## TMS-functionalized α-cristobalite SiO2(101) with 2.4 O-TMS and 2.4 OH per nm², surface C atom (bonded to 3 H, and to C of the adsorbate; 0.2 Å below the adsorbate-free surface's top heavy atom) beside reacted acetic acid (turned into C3H7O2 (with CH3 from the slab, on Si)), coverage 0.61 per nm²
PBEsol ΔSCF on r²SCAN+rVV10 geometries results
remark: its lab check passed, but had no case like this; one of several forms of this termination; other products may be lower
C 1s BE (vs. E_vac of the adsorbate-free surface, one-point calibration to experiment): 289.73 eV